{"formula": "Ag2ZnZr2F14", "sg": "C2/m", "xc": "r2SCAN and HSE06", "band center of the strongest IR absorption [1/cm]": 452, "intensity of the strongest IR band [km/mol]": 1178, "total intensity of the IR-active modes [km/mol]": 8030, "frequency of the highest polar LO mode [1/cm]": 666}
{"formula": "β-tin(II) tetraborate", "xc": "DFT (r2SCAN)", "band center of the strongest IR absorption [1/cm]": 720, "intensity of the strongest IR band [km/mol]": 1800, "total intensity of the IR-active modes [km/mol]": 13650, "frequency of the highest polar LO mode [1/cm]": 1335}
{"formula": "hexagonal CsVI3", "sg": "P63/mmc, No. 194", "xc": "r2SCAN+U+rVV10 and HSE06", "band center of the strongest IR absorption [1/cm]": 181, "intensity of the strongest IR band [km/mol]": 100, "total intensity of the IR-active modes [km/mol]": 252, "frequency of the highest polar LO mode [1/cm]": 213}
{"formula": "tetragonal lanthanum oxide bromide (LaOBr)", "sg": "P4/nmm, No. 129", "xc": "DFT (r2SCAN)", "band center of the strongest IR absorption [1/cm]": 287, "intensity of the strongest IR band [km/mol]": 1336, "total intensity of the IR-active modes [km/mol]": 1892, "frequency of the highest polar LO mode [1/cm]": 528}
{"formula": "monoclinic BaAl4O7", "sg": "C2/c, No. 15", "xc": "DFT (r2SCAN)", "band center of the strongest IR absorption [1/cm]": 742, "intensity of the strongest IR band [km/mol]": 1239, "total intensity of the IR-active modes [km/mol]": 7610, "frequency of the highest polar LO mode [1/cm]": 1019}
{"formula": "Ca2GeS4", "sg": "Pnma", "xc": "r2SCAN+rVV10 and r2SCAN", "band center of the strongest IR absorption [1/cm]": 369, "intensity of the strongest IR band [km/mol]": 310, "total intensity of the IR-active modes [km/mol]": 2499, "frequency of the highest polar LO mode [1/cm]": 439}
{"formula": "cubic Cs3Re3S4I4", "sg": "Fm-3m, No. 225", "xc": "r2SCAN+rVV10 and r2SCAN", "band center of the strongest IR absorption [1/cm]": 402, "intensity of the strongest IR band [km/mol]": 128, "total intensity of the IR-active modes [km/mol]": 429, "frequency of the highest polar LO mode [1/cm]": 403}
{"formula": "LiV(PO4)F", "sg": "P-1", "xc": "r2SCAN+U and HSE06", "band center of the strongest IR absorption [1/cm]": 996, "intensity of the strongest IR band [km/mol]": 1469, "total intensity of the IR-active modes [km/mol]": 6868, "frequency of the highest polar LO mode [1/cm]": 1197}
{"formula": "monoclinic ScWN3", "sg": "P21/m, No. 11", "xc": "DFT (r2SCAN)", "band center of the strongest IR absorption [1/cm]": 664, "intensity of the strongest IR band [km/mol]": 1822, "total intensity of the IR-active modes [km/mol]": 10236, "frequency of the highest polar LO mode [1/cm]": 1019}
{"formula": "Mg3Si2O5(OH)4", "sg": "P31m", "xc": "r2SCAN+rVV10 and r2SCAN", "band center of the strongest IR absorption [1/cm]": 434, "intensity of the strongest IR band [km/mol]": 2606, "total intensity of the IR-active modes [km/mol]": 10248, "frequency of the highest polar LO mode [1/cm]": 3851}
{"formula": "cubic silver orthothiophosphate (Ag3PS4)", "sg": "P-43n, No. 218", "xc": "DFT (r2SCAN)", "band center of the strongest IR absorption [1/cm]": 496, "intensity of the strongest IR band [km/mol]": 1791, "total intensity of the IR-active modes [km/mol]": 2321, "frequency of the highest polar LO mode [1/cm]": 524}
{"formula": "triclinic Sc2V3O8", "sg": "P-1, No. 2", "xc": "PBEsol+U", "band center of the strongest IR absorption [1/cm]": 458, "intensity of the strongest IR band [km/mol]": 3914, "total intensity of the IR-active modes [km/mol]": 14733, "frequency of the highest polar LO mode [1/cm]": 770}
{"formula": "trigonal dicesium uranium hexachloride (Cs2UCl6)", "sg": "P-3m1, No. 164", "xc": "r2SCAN+U and HSE06", "band center of the strongest IR absorption [1/cm]": 255, "intensity of the strongest IR band [km/mol]": 596, "total intensity of the IR-active modes [km/mol]": 1116, "frequency of the highest polar LO mode [1/cm]": 294}
{"formula": "CaCrO3", "sg": "Pnma", "xc": "r2SCAN+U and PBEsol+U", "band center of the strongest IR absorption [1/cm]": 235, "intensity of the strongest IR band [km/mol]": 2913, "total intensity of the IR-active modes [km/mol]": 9353, "frequency of the highest polar LO mode [1/cm]": 676}
{"formula": "rhombohedral CsTe2O6", "sg": "R-3m, No. 166", "xc": "DFT (r2SCAN)", "band center of the strongest IR absorption [1/cm]": 351, "intensity of the strongest IR band [km/mol]": 1997, "total intensity of the IR-active modes [km/mol]": 9743, "frequency of the highest polar LO mode [1/cm]": 736}
{"formula": "C10H8MnN6O4S2", "sg": "P-1", "xc": "r2SCAN+rVV10 and HSE06", "band center of the strongest IR absorption [1/cm]": 2064, "intensity of the strongest IR band [km/mol]": 3832, "total intensity of the IR-active modes [km/mol]": 12935, "frequency of the highest polar LO mode [1/cm]": 3233}
{"formula": "rhombohedral Rb3H6TeO6Cl3", "sg": "R-3c, No. 167", "xc": "DFT (r2SCAN)", "band center of the strongest IR absorption [1/cm]": 3411, "intensity of the strongest IR band [km/mol]": 6071, "total intensity of the IR-active modes [km/mol]": 13135, "frequency of the highest polar LO mode [1/cm]": 3440}
{"formula": "orthorhombic C5H9N2O8Y", "sg": "C2221, No. 20", "xc": "r2SCAN+rVV10 and r2SCAN", "band center of the strongest IR absorption [1/cm]": 3463, "intensity of the strongest IR band [km/mol]": 1611, "total intensity of the IR-active modes [km/mol]": 14652, "frequency of the highest polar LO mode [1/cm]": 3481}
{"formula": "monoclinic Ca2V(PO4)(P2O7)", "sg": "P21/c, No. 14", "xc": "r2SCAN+U and HSE06", "band center of the strongest IR absorption [1/cm]": 1056, "intensity of the strongest IR band [km/mol]": 1383, "total intensity of the IR-active modes [km/mol]": 13218, "frequency of the highest polar LO mode [1/cm]": 1245}
{"formula": "half-Heusler hafnium nickel stannide", "xc": "DFT (r2SCAN)", "band center of the strongest IR absorption [1/cm]": 228, "intensity of the strongest IR band [km/mol]": 770, "total intensity of the IR-active modes [km/mol]": 830, "frequency of the highest polar LO mode [1/cm]": 254}
{"formula": "orthorhombic TbBS3", "sg": "Pna21, No. 33", "xc": "DFT (r2SCAN)", "band center of the strongest IR absorption [1/cm]": 803, "intensity of the strongest IR band [km/mol]": 562, "total intensity of the IR-active modes [km/mol]": 2565, "frequency of the highest polar LO mode [1/cm]": 900}
{"formula": "monoclinic Sr3AsP", "sg": "P21/c, No. 14", "xc": "r2SCAN+rVV10 and r2SCAN", "band center of the strongest IR absorption [1/cm]": 242, "intensity of the strongest IR band [km/mol]": 356, "total intensity of the IR-active modes [km/mol]": 1850, "frequency of the highest polar LO mode [1/cm]": 280}
{"formula": "rhombohedral Ba2CaC6O6N6", "sg": "R-3, No. 148", "xc": "DFT (r2SCAN)", "band center of the strongest IR absorption [1/cm]": 1422, "intensity of the strongest IR band [km/mol]": 6940, "total intensity of the IR-active modes [km/mol]": 16704, "frequency of the highest polar LO mode [1/cm]": 1579}
{"formula": "2H-molybdenum(IV) selenide", "sg": "P63/mmc, No. 194", "xc": "r2SCAN+rVV10 and r2SCAN", "band center of the strongest IR absorption [1/cm]": 287, "intensity of the strongest IR band [km/mol]": 85.4, "total intensity of the IR-active modes [km/mol]": 95.3, "frequency of the highest polar LO mode [1/cm]": 354}
{"formula": "trigonal BiHfTaO6", "sg": "P-31c, No. 163", "xc": "DFT (r2SCAN)", "band center of the strongest IR absorption [1/cm]": 233, "intensity of the strongest IR band [km/mol]": 2902, "total intensity of the IR-active modes [km/mol]": 13321, "frequency of the highest polar LO mode [1/cm]": 676}
{"formula": "monoclinic RbReO3S", "sg": "P21/c, No. 14", "xc": "DFT (r2SCAN)", "band center of the strongest IR absorption [1/cm]": 922, "intensity of the strongest IR band [km/mol]": 329, "total intensity of the IR-active modes [km/mol]": 1478, "frequency of the highest polar LO mode [1/cm]": 986}
{"formula": "rhombohedral chromium(III) carbodiimide (Cr2(CN2)3)", "sg": "R-3c, No. 167", "xc": "r2SCAN and HSE06", "band center of the strongest IR absorption [1/cm]": 2063, "intensity of the strongest IR band [km/mol]": 14925, "total intensity of the IR-active modes [km/mol]": 20549, "frequency of the highest polar LO mode [1/cm]": 2226}
{"formula": "tetragonal MgAs2O4", "sg": "P42/mbc, No. 135", "xc": "DFT (r2SCAN)", "band center of the strongest IR absorption [1/cm]": 430, "intensity of the strongest IR band [km/mol]": 1760, "total intensity of the IR-active modes [km/mol]": 4723, "frequency of the highest polar LO mode [1/cm]": 830}
{"formula": "β-trigermanium tetranitride", "sg": "P63/m, No. 176", "xc": "DFT (r2SCAN)", "band center of the strongest IR absorption [1/cm]": 761, "intensity of the strongest IR band [km/mol]": 3966, "total intensity of the IR-active modes [km/mol]": 7284, "frequency of the highest polar LO mode [1/cm]": 931}
{"formula": "orthorhombic CdC10N2H8I2", "sg": "Cmmm, No. 65", "xc": "r2SCAN+rVV10 and r2SCAN", "band center of the strongest IR absorption [1/cm]": 1639, "intensity of the strongest IR band [km/mol]": 352, "total intensity of the IR-active modes [km/mol]": 1684, "frequency of the highest polar LO mode [1/cm]": 3205}
{"formula": "monoclinic Ba3CrZr2O9", "sg": "C2/m, No. 12", "xc": "r2SCAN+U and HSE06", "band center of the strongest IR absorption [1/cm]": 135, "intensity of the strongest IR band [km/mol]": 3161, "total intensity of the IR-active modes [km/mol]": 23517, "frequency of the highest polar LO mode [1/cm]": 791}
{"formula": "ZnCl2", "sg": "P42/nmc", "xc": "r2SCAN+rVV10 and r2SCAN", "band center of the strongest IR absorption [1/cm]": 266, "intensity of the strongest IR band [km/mol]": 250, "total intensity of the IR-active modes [km/mol]": 368, "frequency of the highest polar LO mode [1/cm]": 318}